Computed values

When bis(ethylcyclopentadienyl)ruthenium adsorbed on a full inhibitor layer of butylamine (bound by BuNH2 → C4H11N*; 1.7 per nm²) on NH2/NH-terminated amorphous Si3N4 (4.3 NH2/nm², 4.3 NH/nm²) (1.16 nm² cell, gas at 10 Pa) is calculated with transition-state theory on HSE06-D3(BJ)//r2SCAN+rVV10 (remark: not checked against measurements; one patch of a glass that a learned potential made; the reference layer relaxed to a lower form; the slab has a lower form; with estimated vibrations), the lg θeq for molecular adsorption at 250 °C, with no reactions considered is -4.5.
When MoOF4 adsorbed on clean Cu(111) surface (0.88 nm² cell, gas at 10 Pa) is calculated with transition-state theory on r2SCAN+rVV10, the lg θeq for molecular adsorption at 250 °C, with no reactions considered is -0.6.
We ran transition-state theory on r2SCAN+rVV10 on HfCl4 adsorbed on a full inhibitor layer of acetylacetone (enol) (bound by Hacac → C5H7O2* + ½ H2; 2.7 per nm²), less one molecule per cell, on clean W(110) surface (1.48 nm² cell, gas at 10 Pa) (remark: not checked against measurements; with estimated vibrations) and found that its lg θeq for molecular adsorption at 250 °C, with no reactions considered is 0.0.
We ran transition-state theory on optB88-vdW//r2SCAN+rVV10 on (1-ethyl-1,4-cyclohexadiene)(ethylbenzene)ruthenium adsorbed on a full inhibitor layer of acetic acid (bound by AcOH → C2H3O2* + ½ H2; 5.6 per nm²), less one molecule per cell, on bare TiN(100) (1.78 nm² cell, gas at 10 Pa) (remark: not checked against measurements; with estimated vibrations) and found that its lg θeq for molecular adsorption at 250 °C, with no reactions considered is -3.2.
We ran transition-state theory on rev-vdW-DF2//r2SCAN+rVV10 on SnCl4 adsorbed on amorphous Al2O3 with 7.2 OH/nm² (1.11 nm² cell, gas at 10 Pa) (remark: not checked against measurements; one patch of a glass that a learned potential made; the slab has a lower form) and found that its lg θeq for molecular adsorption at 250 °C, with no reactions considered is -2.7.
When acetic acid adsorbed on methylated amorphous SiO2 with 2.8 Si-CH3/nm² and 1.4 OH/nm² (model of SiOCH) (1.45 nm² cell, gas at 10 Pa) is calculated with transition-state theory on optB88-vdW//r2SCAN+rVV10 (remark: not checked against measurements; a lower, reacted state exists; one patch of a glass that a learned potential made; the slab may have a lower form), the lg θeq for molecular adsorption at 250 °C, with no reactions considered is -4.5.
We ran transition-state theory on optB88-vdW//r2SCAN+rVV10 on HfCl4 adsorbed on a full inhibitor layer of bis(dimethylamino)dimethylsilane (bound by SiMe2(NMe2)2 → SiC6H17N2* + ½ H2; 2.0 per nm²) on clean Mo(110) surface (1.54 nm² cell, gas at 10 Pa) (remark: not checked against measurements; it binds more strongly between the inhibitors; rates may be too high at low temperature; with estimated vibrations) and found that its lg θeq for molecular adsorption at 250 °C, with no reactions considered is -7.3.
We ran transition-state theory on r2SCAN+rVV10 on tetrakis(dimethylamido)hafnium adsorbed on a full inhibitor layer of 3-hexyne (bound by hexyne + H* → C6H11*; 2.8 per nm²), less one molecule per cell, on Cu2O(100) with 5.6 bridging OH per 100 Å² (model for the native oxide on copper) (1.43 nm² cell, gas at 10 Pa) (remark: not checked against measurements; with estimated vibrations) and found that its lg θeq for molecular adsorption at 250 °C, with no reactions considered is -7.9.